DFT results

compound	symmetry	case	method	result
ramsdellite titanium dioxide	-	+1% biaxial strain parallel to (100)	r2SCAN	strain energy per atom 1.740 meV atom⁻¹; average of the two in-plane principal stresses (tension taken as positive) 2.418 GPa
ordered Sc₄FeIn₀.₅Ga₂.₅	I4/mmm	-	PET-OMat-S (machine-learned potential)	volume per atom 18.5 A^3/atom